{"compound": "non-crystalline In-Ga oxide of metal composition In:Ga = 3:1", "system": "O atom (neighbours In at 2.07 Å (which has 6 O), In at 2.10 Å (6 O), In at 2.10 Å (5 O); 2.62 Å from the defect) at interstitial H (charge -1; as H on metal; nearest metals In at 1.8 Å, In at 2.1 Å, In at 3.1 Å, In at 3.5 Å and In at 3.7 Å)", "method": "LAK on r²SCAN geometries", "remark": "such values missed their lab check; a learned potential made the glass; usually not the lowest form at this charge", "C_Q (e²qQ/h) of ¹⁷O [MHz]": 5.43, "quadrupolar asymmetry": 0.24}
{"compound": "non-crystalline In-Ga oxide of metal composition In:Ga = 2:1", "system": "O atom (bonded to 3 In; 3.95 Å from the defect) at interstitial H (charge -1; as a hydroxyl; nearest metals In at 2.4 Å, In at 2.5 Å, In at 2.6 Å, Ga at 2.8 Å and In at 3.1 Å)", "method": "LAK on r²SCAN geometries", "remark": "such values missed their lab check; a learned potential made the glass; the structure isn't a minimum in HSE06; it may ionize in a larger cell; metals trap two of the electrons, and in HSE06 such forms are almost never as stable as charge +1", "C_Q (e²qQ/h) of ¹⁷O [MHz]": 3.43}
{"compound": "amorphous indium gallium zinc oxide with an atomic ratio of In:Ga:Zn = 5:1:3", "system": "O atom (bonded to 1 In, 2 Ga and 1 Zn at 1.83 to 2.32 Å), defect-free, quenched sample 1", "method": "HSE06 on r²SCAN geometries", "remark": "such values missed their lab check; a learned potential made the glass", "C_Q (e²qQ/h) of ¹⁷O [MHz]": 3.15}
{"compound": "low-density amorphous structure of InGaZnO4 at 4.75 grams per cubic centimetre", "system": "O atom (bonded to 2 In and 1 Zn; 3.60 Å from the defect) at interstitial H (charge +1; as a hydroxyl; nearest metals In at 2.8 Å, In at 2.8 Å, Ga at 2.8 Å, In at 2.9 Å and Ga at 2.9 Å)", "method": "r2SCAN meta-GGA", "remark": "such values missed their lab check; a learned potential made the glass", "C_Q (e²qQ/h) of ¹⁷O [MHz]": 5.16, "quadrupolar asymmetry": 0.37}
{"compound": "amorphous indium gallium zinc oxide with an atomic ratio of In:Ga:Zn = 10:1:1", "system": "O atom (bonded to 3 In at 2.06 to 2.18 Å), defect-free, quenched sample 3", "method": "LAK on r²SCAN geometries", "remark": "such values missed their lab check; a learned potential made the glass; the sign means little, as η is near 1", "C_Q (e²qQ/h) of ¹⁷O [MHz]": 4.17}
{"compound": "amorphous In-Ga-Zn oxide (In:Ga:Zn = 4:2:3)", "system": "O atom (bonded to 1 Ga and 2 Zn at 1.83 to 1.99 Å), defect-free, quenched sample 2", "method": "r²SCAN with semicore states", "remark": "such values missed their lab check; a learned potential made the glass", "C_Q (e²qQ/h) of ¹⁷O [MHz]": 4.68}
{"compound": "amorphous indium gallium zinc oxide with an atomic ratio of In:Ga:Zn = 1:3:2", "system": "O atom (bonded to 2 Ga and 1 Zn at 1.88 to 1.98 Å), defect-free, quenched sample 2", "method": "r2SCAN meta-GGA", "remark": "such values missed their lab check; a learned potential made the glass", "C_Q (e²qQ/h) of ¹⁷O [MHz]": 4.52, "quadrupolar asymmetry": 0.31}
{"compound": "amorphous In-Zn oxide (In:Zn = 5:1)", "system": "O atom (bonded to 4 In; 3.29 Å from the defect) at an O vacancy holding one H (charge +1; as H on metal; the missing O was bonded to 1 In and 2 Zn; nearest metals In at 1.8 Å, Zn at 2.1 Å, Zn at 2.7 Å, In at 3.6 Å and In at 3.6 Å)", "method": "HSE06 on r²SCAN geometries", "remark": "such values missed their lab check; a learned potential made the glass; the sign means little, as η is near 1", "C_Q (e²qQ/h) of ¹⁷O [MHz]": -2.29}
{"compound": "amorphous In-Ga-Zn oxide (In:Ga:Zn = 1:1:4)", "system": "O atom (bonded to 1 Ga and 3 Zn; 3.25 Å from the defect) at an O vacancy holding one H (charge +1; as H on metal; the missing O was bonded to 1 In, 1 Ga and 2 Zn; nearest metals Ga at 1.9 Å, Zn at 2.0 Å, In at 2.5 Å, Zn at 2.6 Å and Zn at 3.3 Å)", "method": "LAK on r²SCAN geometries", "remark": "such values missed their lab check; a learned potential made the glass", "C_Q (e²qQ/h) of ¹⁷O [MHz]": 2.21}
{"compound": "amorphous indium gallium zinc oxide with an atomic ratio of In:Ga:Zn = 2:1:1", "system": "O atom (bonded to 4 In; 3.88 Å from the defect) at interstitial H (charge -1; as a hydroxyl; nearest metals In at 2.5 Å, Zn at 2.5 Å, In at 2.6 Å, In at 2.6 Å and Zn at 2.7 Å)", "method": "r2SCAN meta-GGA", "remark": "such values missed their lab check; a learned potential made the glass; metals trap two of the electrons, and in HSE06 such forms are almost never as stable as charge +1", "C_Q (e²qQ/h) of ¹⁷O [MHz]": -1.93, "quadrupolar asymmetry": 0.22}
{"compound": "amorphous form of In2O3", "system": "O atom (bonded to 4 In at 2.11 to 2.19 Å), defect-free, quenched sample 4", "method": "r2SCAN meta-GGA", "remark": "such values missed their lab check; a learned potential made the glass", "C_Q (e²qQ/h) of ¹⁷O [MHz]": -1.18, "quadrupolar asymmetry": 0.44}
{"compound": "amorphous indium gallium zinc oxide with an atomic ratio of In:Ga:Zn = 1:3:6", "system": "O atom (bonded to 4 Zn; 3.30 Å from the defect) at an O vacancy (charge +2; the missing O was bonded to 1 Ga and 3 Zn; nearest metals Ga at 2.1 Å, Zn at 2.4 Å, Zn at 2.4 Å, Zn at 2.6 Å and Zn at 2.9 Å)", "method": "LAK on r²SCAN geometries", "remark": "such values missed their lab check; a learned potential made the glass; includes a lasting rearrangement of the glass", "C_Q (e²qQ/h) of ¹⁷O [MHz]": 1.06}
{"compound": "amorphous In-Ga-Zn oxide (In:Ga:Zn = 2:1:2)", "system": "O atom (bonded to 3 In and 1 Zn at 1.96 to 2.19 Å), defect-free, quenched sample 2", "method": "r2SCAN meta-GGA", "remark": "such values missed their lab check; a learned potential made the glass", "C_Q (e²qQ/h) of ¹⁷O [MHz]": 2.59, "quadrupolar asymmetry": 0.34}
{"compound": "amorphous indium gallium zinc oxide with an atomic ratio of In:Ga:Zn = 4:1:1", "system": "O atom (bonded to 3 In and 1 Zn at 2.05 to 2.25 Å), defect-free, quenched sample 1", "method": "r2SCAN meta-GGA", "remark": "such values missed their lab check; a learned potential made the glass", "C_Q (e²qQ/h) of ¹⁷O [MHz]": 0.98, "quadrupolar asymmetry": 0.50}
{"compound": "amorphous indium gallium zinc oxide with an atomic ratio of In:Ga:Zn = 5:1:6", "system": "O atom (bonded to 1 In and 2 Zn; 1.61 Å from the defect) at an O vacancy holding two H (charge +2; as one H on metal and a hydroxyl; the missing O was bonded to 2 In and 1 Ga; nearest metals Ga at 1.7 Å, In at 2.1 Å, Zn at 3.2 Å, In at 3.3 Å and Zn at 3.4 Å)", "method": "LAK on r²SCAN geometries", "remark": "such values missed their lab check; a learned potential made the glass", "C_Q (e²qQ/h) of ¹⁷O [MHz]": 2.99}
{"compound": "amorphous In-Ga oxide (In:Ga = 1:5)", "system": "O atom (bonded to 1 In and 2 Ga; 2.54 Å from the defect) at interstitial H (charge -1; as H on metal; nearest metals Ga at 1.6 Å, In at 2.5 Å, Ga at 3.0 Å, Ga at 3.2 Å and Ga at 3.5 Å)", "method": "HSE06 on r²SCAN geometries", "remark": "such values missed their lab check; a learned potential made the glass; usually not the lowest form at this charge", "C_Q (e²qQ/h) of ¹⁷O [MHz]": 5.37}